First-principles data

GaP, vacancy–nitrogen defect pair (V(Ga)–N(P)), charge -2, spin 1/2, about C1 symmetry, nucleus: P with 4 Ga at 2.36 to 2.41 Å, 7.45 Å from the atom with the most spin
functional: DFT-HSE06
remark: the isotropic part lacks core polarization
isotropic ³¹P hyperfine coupling constant: 30.5 MHz
axial hyperfine parameter b of phosphorus-31 (with A∥ = a + 2b): 12.3 MHz

InP, phosphorus-site gallium, charge 0, spin 1, about C3v symmetry, nucleus: P with 4 In at 2.53 to 2.56 Å, 4.34 Å from the atom with the most spin, mean of 3 alike
functional: r2SCAN on HSE06 geometries
remark: the ground state is unsure; the isotropic part lacks core polarization
isotropic ³¹P hyperfine coupling constant: 10.6 MHz
axial hyperfine parameter b of phosphorus-31 (with A∥ = a + 2b): 5.29 MHz